Computed values

Calculations on a free-standing fluorite (Fm-3m) CeO2(111) slab with 5 cation layers (bare slab subjected to a biaxial strain of -2%) with r²SCAN+rVV10 (remark: not checked against measurements) yield an out-of-plane distance between metal-ion layers 1 and 2, numbered from each free surface and averaged over the two of 3.190 Å and an out-of-plane distance between metal-ion layers 2 and 3, numbered from each free surface and averaged over the two of 3.210 Å.

Calculations on a free-standing (010) slab of polar orthorhombic (Pca21) Hf0.5Zr0.5O2 with 6 cation layers ([001] polar axis, Hf and Zr on alternating atomic planes, H2O adsorbed on both surfaces at 3 per 27 Å² each) with r²SCAN+rVV10 (remark: not checked against measurements; some molecules are loosely bound and turn easily; sensitive to the arrangement of H) yield a separation of cation layers 1 and 2 (layer 1 at the face with the higher vacuum level) of 2.303 Å, a separation of cation layers 2 and 3 (layer 1 at the face with the higher vacuum level) of 2.695 Å, a separation of cation layers 3 and 4 (layer 1 at the face with the higher vacuum level) of 2.334 Å, a separation of cation layers 4 and 5 (layer 1 at the face with the higher vacuum level) of 2.695 Å and a separation of cation layers 5 and 6 (layer 1 at the face with the higher vacuum level) of 2.305 Å.

Calculations on a freestanding rutile-type SnO2 (P42/mnm) nanosheet with (110) faces and a thickness of 4 cation layers (2×1 slab, coverage of 2 HF per 43 Å² on each face) with r²SCAN+rVV10 (remark: not checked against measurements) yield an out-of-plane distance between metal-ion layers 1 and 2, numbered from each free surface and averaged over the two of 3.349 Å and an out-of-plane distance between metal-ion layers 2 and 3, numbered from each free surface and averaged over the two of 3.357 Å.